[rev-vdW-DF2] step ZrBr4* + AlCl2* → AlBrCl2* + ZrBr3* on ZrAl3(110) (D0_23 structure, Al-terminated) (remark: this method missed its lab check): E_act vs. separately adsorbed reactants = 0.68 eV
[r²SCAN+rVV10//rev-vdW-DF2] Langmuir–Hinshelwood step MoF5* + Si* → MoF4* + SiF* on the (110) surface of Mo precovered with 10.7 Si per nm², supercell area of 1.12 nm² (remark: the same calculation in rev-vdW-DF2 missed its lab check on clean surfaces' barriers; a ligand has nearly left the adsorbed molecule; an adsorbed state may be short-lived; the surface itself rearranges; the path may rise further; only an estimate, as no saddle converged): E_act vs. separately adsorbed reactants = 1.56 eV
[r²SCAN+rVV10//rev-vdW-DF2] reaction MoH2Cp2* + H* → MoHCp2* + H2* on Mo/N-terminated β-Mo2N(001) (remark: the same calculation in rev-vdW-DF2 missed its lab check; an adsorbate's ring lies on the surface, and has nearly left its metal; only an estimate, as no saddle converged): E_act vs. separately adsorbed reactants = 2.44 eV
[optB88-vdW//rev-vdW-DF2] the reaction Ta(CH3O)2(NH2)* + H* → Ta(CH3O)(NH2)* + CH3OH* on N-terminated ε-TaN(10-11) (remark: the same calculation in rev-vdW-DF2 missed its lab check; probably too high; only an estimate, as no saddle converged): E_act vs. separately adsorbed reactants = 1.63 eV
[RPBE//rev-vdW-DF2] reaction Rh(acac)(cod)* + O* → Rh(acac)* + cyclo[CH(O)CH2CH2CHCHCH2CH2CH]* on Rh(100), acac: acetylacetonate, cod: 1,5-cyclooctadiene (remark: close to its periodic image, so may depend on the cell's size; only an estimate, as no saddle converged): E_act vs. separately adsorbed reactants = 2.39 eV
[r²SCAN+rVV10//rev-vdW-DF2] the reaction HfBr* + H* → Hf* + HBr* on Hf/N-terminated HfN(100) (remark: the same calculation in rev-vdW-DF2 missed its lab check; freeing the products takes more than this barrier; probably too high; only an estimate, as no saddle converged; a reactant or product has no intact minimum): E_act vs. separately adsorbed reactants = 3.64 eV
[r²SCAN+rVV10//rev-vdW-DF2] elementary step W(CH3)6* + O* → W(CH2)(CH3)5* + OH* on W(110) (remark: the same calculation in rev-vdW-DF2 missed its lab check): E_act vs. separately adsorbed reactants = 1.21 eV
[RPBE//rev-vdW-DF2] reaction Ru(acac)2(CO)2* + O* → Ru(acac)2(CO)* + CO2* on Ru(10-15) precovered with 5.9 O per nm², 1.69 nm² cell, acac: acetylacetonate (remark: the layer rearranges into a higher form than its reference, and a lower one may exist; the search may have missed a lower arrangement of the layer; the barrier may be too low, as DFT didn't follow the whole path; DFT didn't follow the whole path): E_act vs. separately adsorbed reactants = 1.78 eV
[RPBE//rev-vdW-DF2] reaction Ir(MeCp)(chd)* + O* → Ir(MeCp)* + cyclo[CH(O)CHCH2CH2CHCH]* on Ir(100), chd: 1,3-cyclohexadiene (remark: an adsorbate's ring lies on the surface, and has nearly left its metal; the path may rise further; the barrier may be far too high, as the path may not begin at the reactant's lowest pose; only an estimate, as no saddle converged): E_act vs. separately adsorbed reactants = 1.56 eV
[r²SCAN+rVV10//rev-vdW-DF2] the reaction ScCp3* + H* → ScCp2* + CpH* on Al/Sc-terminated Al3Sc(111) precovered with 6.9 H per nm², 2.03 nm² cell (remark: the same calculation in rev-vdW-DF2 missed its lab check on clean surfaces' barriers; the surface itself rearranges; the search may have missed a lower arrangement of the layer; a lower path, on which other bonds change too, may exist; only an estimate, as no saddle converged): E_act vs. separately adsorbed reactants = 2.20 eV
[RPBE//rev-vdW-DF2] the reaction iPr-amd* + HCOOH* → HiPr-amd* + HCOO* on Co(0001), HiPr-amd: N,N'-diisopropylacetamidine, iPr-amd: N,N'-diisopropylacetamidinate: E_act vs. separately adsorbed reactants = 0.69 eV
[RPBE//rev-vdW-DF2] surface step SiH4* + Cl* → SiH3* + HCl* on the Si-terminated NbSi2(10-12) surface carrying 9.1 preadsorbed Cl per nm², supercell area of 1.53 nm² (remark: the surface itself rearranges; an adsorbed state may be short-lived; the layer rearranges into a higher form than its reference, and a lower one may exist; the layer has a lower arrangement that the search missed; the barrier may be too high, as the path starts above the reactants' lowest state; the search may have missed a lower arrangement of the layer; may include a further rebuilding of the surface): E_act vs. separately adsorbed reactants = 3.72 eV